We ran LDA on r2SCAN+rVV10 geometries on an unsupported 8-cation-layer (011) slab cleaved from ferroelectric o-ZrO2 (Pca21) (c is the polar axis, 1 O per 38 Å² exchanged for Cl on each surface (2 Cl per O), faces assigned from the as-cleaved polarization) (remark: not checked against measurements) and found that its bulk energy difference ΔE, parent phase minus monoclinic (P21/c) phase is 40.1 meV per cation.
We ran rev-vdW-DF2 on r2SCAN+rVV10 geometries on individual Ga atom on a free-standing 1H-MoS2 monolayer in which O occupies one S site of the upper S plane (remark: not checked against measurements) and found that its permeation barrier through the sheet from the upper side, relative to the adsorption site where the atom lands is 5.49 eV and its energy barrier for penetration through the sheet from below, measured from the landing site is 5.09 eV.
We ran rev-vdW-DF2//r2SCAN+rVV10 on the reaction HF(g) → HF(surface, split or whole) on GaN(0001) after 1.0 HF per nm² adsorb on a surface having three Ga–OH and one Ga–H2O per four top-layer Ga atoms (surface unit cell of 1.05 nm²) (remark: not checked against measurements; the polar slab has an unscreened field; the starting surface has a lower form) and found that its average ΔE of reaction over the coverage range from zero to the present coverage is -1.18 eV.
We ran r2SCAN+rVV10 on HfO2:(In,Nb) in the polar Pca2₁ phase, on 3.12% and 3.12% of cation sites respectively (0 GPa, one Hf30InNbO64 quasirandom supercell, spatially uniform +P to −P switching, cross-plane oxygen motion through Pbcm) (remark: not checked against measurements) and found that its polarisation switching barrier is 163.6 meV per formula unit, its ΔE between final and initial polarization states, E_final − E_initial, with dopants kept on their original sites is 0.0 meV per formula unit and its spontaneous polarization P_s (half the switched charge along c) is 68.2 μC cm⁻².
When the reaction Si-O + NH3 → Si-NH2 + H-O of one molecule with one Si-O bond in porous organosilicate glass (SiCOH) with two methyl groups to three Si (modelled as Si27C18O45H54) (mean over 3 typical bonds) is calculated with r2SCAN+rVV10 (remark: barely checked against measurements; the glass is a bond-switching model; probably about 0.2 eV too low, to judge by coupled cluster on molecules), the transition state energy E_TS (referenced to the free gas and pristine glass) is 1.55 eV and the activation energy relative to the molecule's lowest-energy state next to the bond is 1.73 eV.
When MoF6* + Zn* → MoF5* + ZnF* on Mo(110) is calculated with harmonic transition-state theory on RPBE//rev-vdW-DF2 (remark: an adsorbed state has a lower form, perhaps behind a barrier; only an estimate, as no saddle converged; further bonds break past the saddle), the base-10 logarithm of the per-site forward rate constant in s⁻¹ at 200 °C and unit coverages is 10.4, the base-10 logarithm of the per-site forward rate constant in s⁻¹ at 300 °C and unit coverages is 11.0 and the base-10 logarithm of the per-site forward rate constant in s⁻¹ at 400 °C and unit coverages is 11.5.
We ran DFT-r2SCAN on zinc interstitial in amorphous CaMgSi2O6 (charge state +1, E_F at midgap, averaged over the lowest-energy site of each cell) (remark: not checked against measurements; a learned potential made the glass) and found that its solution energy with bulk zinc as the reference state is 1.53 eV and its solution energy relative to a free Zn atom is 0.05 eV.
When the addition reaction MoO2F2 + HCHO → Mo(HCOO)(OH)F2 in the gas phase is calculated with transition-state theory with Eckart tunneling on PW6B95-D3(BJ)//ωB97X-D3(BJ) (remark: not checked against measurements; needs a change of spin, so may be far slower; may be far slower at low pressure), the log10 k_HPL (singlet pathway, T = 100 °C, k in cm³/molecule/s) is -38.9, the log10 k_HPL (singlet pathway, T = 200 °C, k in cm³/molecule/s) is -34.3, the log10 k_HPL (singlet pathway, T = 300 °C, k in cm³/molecule/s) is -31.1 and the log10 k_HPL (singlet pathway, T = 400 °C, k in cm³/molecule/s) is -28.7.
We ran ωB97M-V//PBE0-D3(BJ) on the gas-phase reaction TiCl4(py) → TiCl4 + pyridine (py: pyridine) (remark: not checked against measurements) and found that its bond dissociation energy at 298 K (as an enthalpy) is 62.3 kJ mol⁻¹, its ΔG_r at 298 K and 1 bar is 16 kJ mol⁻¹, its ΔG_r at 500 K and 1 bar is -17 kJ mol⁻¹ and its ΔG_r at 700 K and 1 bar is -50 kJ mol⁻¹.
When Ca3Zr2O7 in the Ruddlesden-Popper structure ((001) film at 0% biaxial strain, space group Cmc21) is calculated with r2SCAN+rVV10 (remark: not checked against measurements), the O weight at the valence band maximum (VBM) is 0.95, the relative contribution of Zr orbitals to the CB edge is 0.81, the relative contribution of Ca orbitals to the CB edge is 0.12 and the relative contribution of O orbitals to the CB edge is 0.07.
When an O atom (bonded to 2 In and 2 Ga; 3.06 Å from the defect) at interstitial H (charge -1; as a hydroxyl; nearest metals In at 2.6 Å, Ga at 2.6 Å, Ga at 2.8 Å, In at 2.8 Å and In at 3.1 Å) in amorphous InGaZnO_x (In/Ga/Zn molar ratio 10/1/1) is calculated with HSE06 on r2SCAN geometries (remark: such values missed their lab check; a learned potential made the glass; it may ionize in a larger cell; metals trap two of the electrons, and in HSE06 such forms are almost never as stable as charge +1; includes a lasting rearrangement of the glass), the oxygen-17 quadrupolar coupling C_Q is -2.22 MHz.
When the gas-phase oxidative addition of NH3 to RhCl(CO)2 to form RhH(NH2)Cl(CO)2 is calculated with transition-state theory with Eckart tunneling on ωB97M-V//ωB97X-D3(BJ) (remark: this method missed its lab check on rates; may be far slower at low pressure; the pair may be trapped as a complex), the log10(k_∞/k_coll) at 100 °C is -12.9, the log10(k_∞/k_coll) at 200 °C is -11.2, the log10(k_∞/k_coll) at 300 °C is -10.0 and the log10(k_∞/k_coll) at 400 °C is -9.1.